r2SCAN predicts that ScZrGa3 (Cmcm) has an Im ε$_{inter}$ at ħω = 3 eV of 16 and an Im ε$_{inter}$ at ħω = 5 eV of 13. r2SCAN predicts that LiLa4AuO8 (Cmmm) has an effective mass of electrons along the crystallographic a axis of 0.84 m_e and a m$_{e}$* along c of 0.84 m_e. r2SCAN+rVV10 gives cubic CdSnBi$_{2}$ (Fm$\bar{3}$m, #225) a mean net atomic charge of Cd from Bader analysis of 0.16 e, a mean net atomic charge of Sn from Bader analysis of 0.13 e and a mean net atomic charge of Bi from Bader analysis of -0.15 e. r2SCAN+rVV10 predicts that InTe (R-3m) has an average QTAIM atomic volume of In of 27.5 Å^3 and an average QTAIM atomic volume of Te of 44.3 Å^3.